Computed values

Rb₂Cu₃Br₈ (P1̄, No. 2) by HSE06 => magnitude of the largest Cu magnetic moment within atomic spheres 0.58 μB, magnitude of the largest Br magnetic moment within atomic spheres 0.15 μB
K2ZrSi3O9 (P63/m), V on Zr's site, in the growth that favours it most by r²SCAN with HSE06 band edges => formation energy (charge +1, Fermi level at VBM) -2.20 eV, formation energy (charge 0, Fermi level at VBM) 0.28 eV, formation energy (charge -1, Fermi level at VBM) 4.21 eV, formation energy (charge -2, Fermi level at VBM) 10.27 eV
ZrTiAgAu (P4mm) by r²SCAN => Vzz(Au) -17.1 ×10²¹ V/m², EFG asymmetry (Au) 0.00
Fe₆GeSi (P4/mmm, No. 123) by r²SCAN => color parameter b* 8
ZrNb(PO₄)₃ (R3c, No. 161), at 300 K by r²SCAN => frequency at 50% cumulative lattice thermal conductivity 88 cm-1, frequency at 90% cumulative lattice thermal conductivity 267 cm-1
CuCoIrS₄ (Imma, No. 74) by r²SCAN => Vzz(Ir) -12.7 ×10²¹ V/m², EFG asymmetry (Ir) 0.30, absolute value of eQV_zz/h at the iridium nucleus 250 MHz, highest-frequency Ir NQR line 127 MHz
Ca₄Pt₂Cu (R3̄m, No. 166) by r²SCAN => Vzz(Pt) -1.31 ×10²¹ V/m², EFG asymmetry (Pt) 0.00
Rb2TiP2 (Ibam) by r²SCAN+rVV10 shifted to the HSE06 gap => α_direct at λ = 589 nm 6.7 per μm, maximum theoretical PV efficiency for a 0.5-micrometer-thick absorber (direct absorption only) 30.2 %
Co₂Si/InGaAs₂ (001) stack by r²SCAN => interfacial energy 1.49 J/m^2
MoNiRhPt (I4̄m2, No. 119) by r²SCAN => Vzz(Mo) 0.49 ×10²¹ V/m², absolute value of eQV_zz/h at the molybdenum nucleus 0.260 MHz, highest-frequency Mo NQR line 0.078 MHz
Ca₅ZnO₆ (C2/m, No. 12), Cl_O center, site 8j at 0.24 0.34 0.75, in the growth that favours it most by r²SCAN with HSE06 band edges (remark: further charges may be stable) => formation energy (charge +1, Fermi level at VBM) -1.40 eV
ScRhSi2 (Pnma), holes by r²SCAN + SOC (remark: The undoped crystal's own electrons and holes change the coefficient by 10 μV/K or more up to 10²¹ per cm³ at 300 K, up to 10²¹ at 600 K and up to 10²¹ at 900 K, and the second set's often at heavier doping and lower temperature too. Those values hang on the overlap, and on giving electrons and holes the same relaxation time. HSE06 gives these bands no gap) => 300 K Seebeck coefficient when doped to 1e+20 carriers per cubic centimeter 2 uV/K, 300 K Seebeck coefficient when doped to 1e+21 carriers per cubic centimeter 0 uV/K